First-principles data

[ωB97M-V/C-PCM//B3LYP-D4] aqueous reaction HF + H16OSi10 (SMILES O[SiH]1[SiH]2[SiH2][SiH]3[SiH2][SiH]([SiH2]2)[SiH2][SiH]1[SiH2]3) → H15FOSi10 (SMILES O[Si]1(F)[SiH]2[SiH2][SiH]3[SiH2][SiH]([SiH2]2)[SiH2][SiH]1[SiH2]3) + H2, 1 mol dm⁻³ in pure water, undissociated forms, no explicit solvent (remark: checked against only a few measurements): reaction Gibbs energy Δ_rG at 25 °C = -111.4 kJ mol⁻¹
[ωB97M-V/SMD//B3LYP-D4] the aqueous reaction H2O2 + GeHF2(SiH3) → H2O + GeHF2(OSiH3), undissociated molecules at 1 mol/L in pure water, no explicit solvent (remark: checked against only a few measurements): reaction Gibbs energy Δ_rG at 25 °C = -441.2 kJ mol⁻¹, Δ_rE (electronic) = -457.5 kJ mol⁻¹
[PBE0-D3(BJ)/SMD//B3LYP-D4] process NH2OH + Si(OH)(OSiH3)3 → Si(ONH2)(OSiH3)3 + H2O in the aqueous phase, 1 mol dm⁻³ in pure water, undissociated forms, no explicit solvent (remark: checked against only a few measurements): reaction Gibbs energy Δ_rG at 25 °C = 14.6 kJ mol⁻¹
[LC-ωPBE-D3(BJ)/SMD//B3LYP-D4] reaction CH3COOH + Si(OH)3(NHSiH3) → Si(OH)3(OC(O)(CH3)) + SiH3(NH2) in aqueous solution, 1 mol dm⁻³ in pure water, undissociated forms, no explicit solvent (remark: checked against only a few measurements): reaction Gibbs energy Δ_rG at 25 °C = -9.5 kJ mol⁻¹
[LC-ωPBE-D3(BJ)/SMD//B3LYP-D4] aqueous reaction H2O + [Si(OH)(BH3)(SiH3)2]⁻ → [Si(OH)2(BH3)(SiH3)]⁻ + SiH4, 1 mol dm⁻³ in pure water, undissociated forms, no explicit solvent (remark: checked against only a few measurements): reaction Gibbs energy Δ_rG at 25 °C = -88.9 kJ mol⁻¹
[ωB97M-V/C-PCM//B3LYP-D4] process H2O2 + Si(OH)(PH2)(SiH3)2 → H2O + Si(OH)(PH2)(SiH3)(OSiH3) in the aqueous phase, 1 mol dm⁻³ in pure water, undissociated forms, no explicit solvent (remark: checked against only a few measurements): reaction Gibbs energy Δ_rG at 25 °C = -527.3 kJ mol⁻¹
[ωB97M-V/C-PCM//B3LYP-D4] process HCl + Si(NH2)(NHSiH3)3 → NH3 + SiCl(NHSiH3)3 in the aqueous phase, 1 mol dm⁻³ in pure water, undissociated forms, no explicit solvent (remark: checked against only a few measurements): reaction Gibbs energy Δ_rG at 25 °C = -47.2 kJ mol⁻¹
[ωB97M-V/C-PCM//B3LYP-D4] reaction H2O + SiF3(OS(O)2(OH)) → H2SO4 + SiF3(OH) in aqueous solution, 1 mol dm⁻³ in pure water, undissociated forms, no explicit solvent (remark: checked against only a few measurements): reaction Gibbs energy Δ_rG at 25 °C = -48.1 kJ mol⁻¹
[ωB97M-V/SMD//B3LYP-D4] process HF + GeH2(GeH3)2 → GeH2F(GeH3) + GeH4 in the aqueous phase, 1 mol dm⁻³ in pure water, undissociated forms, no explicit solvent (remark: checked against only a few measurements; the continuum hydrates HF too weakly): reaction Gibbs energy Δ_rG at 25 °C = -25.9 kJ mol⁻¹, Δ_rE (electronic) = -13.9 kJ mol⁻¹
[PBE0-D3(BJ)/SMD//B3LYP-D4] aqueous reaction H2O + H6O5Si3 (SMILES O[Si]1(O)O[SiH2]O[SiH2]O1) → Si(OH)3(OSiH2OSiH2OH), 1 mol dm⁻³ in pure water, undissociated forms, no explicit solvent (remark: checked against only a few measurements): reaction Gibbs energy Δ_rG at 25 °C = 10.5 kJ mol⁻¹
[PBE0-D3(BJ)/SMD//B3LYP-D4] process HF + Si(OH)(SiH3)2(OSiH3) → SiF(OH)(SiH3)(OSiH3) + SiH4 in the aqueous phase, 1 mol dm⁻³ in pure water, undissociated forms, no explicit solvent (remark: checked against only a few measurements; the continuum hydrates HF too weakly): reaction Gibbs energy Δ_rG at 25 °C = -139.6 kJ mol⁻¹
[LC-ωPBE-D3(BJ)/SMD//B3LYP-D4] the aqueous reaction HOCl + Si(OH)3(SiH3) → HCl + Si(OH)3(OSiH3), undissociated molecules at 1 mol/L in pure water, no explicit solvent (remark: checked against only a few measurements): reaction Gibbs energy Δ_rG at 25 °C = -454.7 kJ mol⁻¹
[DLPNO-CCSD(T)/CBS//B3LYP-D4 plus ωB97M-V/SMD solvation] process CH3C(O)OOH + SiH2(OH)(PH2) → CH3COOH + SiH2(OH)(OPH2) in the aqueous phase, 1 mol dm⁻³ in pure water, undissociated forms, no explicit solvent (remark: checked against only a few measurements): reaction Gibbs energy Δ_rG at 25 °C = -405.0 kJ mol⁻¹
[ωB97M-V/SMD//B3LYP-D4] reaction HF + Si(OH)3(OGe(OH)3) → SiF(OH)3 + Ge(OH)4 in aqueous solution, 1 mol dm⁻³ in pure water, undissociated forms, no explicit solvent (remark: checked against only a few measurements; the continuum hydrates HF too weakly): reaction Gibbs energy Δ_rG at 25 °C = -38.8 kJ mol⁻¹, Δ_rE (electronic) = -24.8 kJ mol⁻¹
[r²SCAN-D4/SMD//B3LYP-D4] aqueous reaction CH6O6Si4 (SMILES C[Si]12O[SiH]3O[SiH](O[SiH](O3)O1)O2) + H2O → CH8O7Si4 (SMILES C[Si]1(O)O[SiH]2O[SiH](O)O[SiH](O2)O1), 1 mol dm⁻³ in pure water, undissociated forms, no explicit solvent (remark: checked against only a few measurements): reaction Gibbs energy Δ_rG at 25 °C = -46.8 kJ mol⁻¹
[ωB97M-V/SMD//B3LYP-D4] aqueous process that converts HCl + Zn(OH)(OGa(OH)2(H2O))(H2O)2 to Ga(OH)3(H2O) + ZnCl(OH)(H2O)2, 1 mol dm⁻³ in pure water, undissociated forms, no explicit solvent (remark: checked against only a few measurements): reaction Gibbs energy Δ_rG at 25 °C = -42.1 kJ mol⁻¹, Δ_rE (electronic) = -19.9 kJ mol⁻¹
[ωB97M-V/C-PCM//B3LYP-D4] process HF + Ge(OH)(GeH3)2(SiH3) → GeF(OH)(GeH3)2 + SiH4 in the aqueous phase, 1 mol dm⁻³ in pure water, undissociated forms, no explicit solvent (remark: checked against only a few measurements): reaction Gibbs energy Δ_rG at 25 °C = -57.7 kJ mol⁻¹
[ωB97M-V/C-PCM//B3LYP-D4] the aqueous reaction SiF(SiH3)3 + H2O2 → SiF(SiH3)2(OSiH3) + H2O, undissociated molecules at 1 mol/L in pure water, no explicit solvent (remark: checked against only a few measurements): reaction Gibbs energy Δ_rG at 25 °C = -520.0 kJ mol⁻¹
[LC-ωPBE-D3(BJ)/SMD//B3LYP-D4] the aqueous reaction H3PO4 + In(OH)2(OInF(OH)(H2O))(H2O) → P(O)(OH)2(OInF(OH)(H2O)) + In(OH)3(H2O), undissociated molecules at 1 mol/L in pure water, no explicit solvent (remark: checked against only a few measurements): reaction Gibbs energy Δ_rG at 25 °C = -8.8 kJ mol⁻¹
[LC-ωPBE-D3(BJ)/SMD//B3LYP-D4] the aqueous reaction H2O2 + GeH3(GeH3) → H2O + GeH3(OGeH3), undissociated molecules at 1 mol/L in pure water, no explicit solvent (remark: checked against only a few measurements): reaction Gibbs energy Δ_rG at 25 °C = -344.6 kJ mol⁻¹
[ωB97M-V/SMD//B3LYP-D4] aqueous reaction H3PO4 + Sn(OH)3(OSi(OH)3) → Si(OH)3(OP(O)(OH)2) + Sn(OH)4, 1 mol dm⁻³ in pure water, undissociated forms, no explicit solvent (remark: checked against only a few measurements): reaction Gibbs energy Δ_rG at 25 °C = 1.0 kJ mol⁻¹, Δ_rE (electronic) = 9.2 kJ mol⁻¹
[ωB97M-V/C-PCM//B3LYP-D4] aqueous process that converts HCl + Zn(OH)(OSn(OH)3)(H2O)2 to SnCl(OH)3 + Zn(OH)2(H2O)2, 1 mol dm⁻³ in pure water, undissociated forms, no explicit solvent (remark: checked against only a few measurements): reaction Gibbs energy Δ_rG at 25 °C = -40.7 kJ mol⁻¹
[LC-ωPBE-D3(BJ)/SMD//B3LYP-D4] reaction H3PO4 + Si(OH)2(CH2Cl)(OSiH3) → Si(OH)2(CH2Cl)(OP(O)(OH)2) + SiH3(OH) in aqueous solution, 1 mol dm⁻³ in pure water, undissociated forms, no explicit solvent (remark: checked against only a few measurements): reaction Gibbs energy Δ_rG at 25 °C = 10.7 kJ mol⁻¹
[ωB97M-V/C-PCM//B3LYP-D4] reaction HF + P(O)(OH)2(OB(OH)2) → H3PO4 + BF(OH)2 in aqueous solution, 1 mol dm⁻³ in pure water, undissociated forms, no explicit solvent (remark: ωB97M-V favors borates' fluorination far too much, to judge by measurements): reaction Gibbs energy Δ_rG at 25 °C = -28.8 kJ mol⁻¹